First-principles data

Q: What does DFT-HSE06 give for Mn₂Pt₁₀AsP (I4/mmm) (FM ordering)?
A: The DOS within ~0.4 eV of E_F is 0.325 states/eV per atom, the spin polarisation in the vicinity of the Fermi level is 9.91 % and the highest spin moment of any atom is 4.470 μ_B.

Task: estimate the DFT-PBEsol result for Zn₂SnGeAs₄ (Ama2).
Answer: DOS within ~0.4 eV of E_F 0.130 states/eV per atom

Task: estimate the DFT-r2SCAN result for Pt5PdCo6 (Immm) (+2.4% biaxial strain in the (001) plane).
Answer: DOS within ~0.4 eV of E_F 0.802 states/eV per atom, spin polarisation in the vicinity of the Fermi level -60.99 %, highest spin moment of any atom 2.212 μ_B and avg. in-plane stress (+ = tension) 2.565 GPa

Task: estimate the DFT-r2SCAN result for Sc₅Co₄Sb (P4/mmm) (NM calculation).
Answer: DOS within ~0.4 eV of E_F 0.501 states/eV per atom and E − E(FM start) 162.9 meV per Co atom

Task: estimate the DFT (LDA) result for LaMnSiN (P4/nmm) (spins ferromagnetic).
Answer: DOS within ~0.4 eV of E_F 0.508 states/eV per atom, spin polarisation in the vicinity of the Fermi level 26.92 % and highest spin moment of any atom 1.297 μ_B

Task: estimate the OFR2 result for Ag2AsF8 (C2/m).
Answer: DOS within ~0.4 eV of E_F 0.243 states/eV per atom

Q: What does OFR2 give for RhSn₂ (Cmce) (-1% [100] uniaxial strain) (remark: doubtful: the average over energy may be far from the value at the Fermi level itself, and can even change the other way)?
A: The DOS within ~0.4 eV of E_F is 0.385 states/eV per atom.

Q: What does r²SCAN+rVV10 give for Hf4NiPd7Zn4 (P-43m) (on the lattice of Hf4NiPd7Sn4)?
A: The DOS within ~0.4 eV of E_F is 0.565 states/eV per atom.

Q: What does HSE12s give for Sr₃LiPd₃ (Cmcm)?
A: The DOS within ~0.4 eV of E_F is 0.363 states/eV per atom.

Task: estimate the optPBE-vdW result for Ta2NbS4 (Pm).
Answer: DOS within ~0.4 eV of E_F 0.428 states/eV per atom

Task: estimate the DFT (LDA) result for MnFePtPd (Imm2) (at the lattice parameters of MnFePtNi).
Answer: DOS within ~0.4 eV of E_F 1.220 states/eV per atom and highest spin moment of any atom 2.543 μ_B

Q: What does DFT-PBEsol give for Mo₃Co₄Ni₅ (P4/mmm) (-0.75% [110] uniaxial strain)?
A: The DOS within ~0.4 eV of E_F is 1.278 states/eV per atom, the E_strain is 0.584 meV per atom and the applied uniaxial stress (σ > 0 for tension) is -2.308 GPa.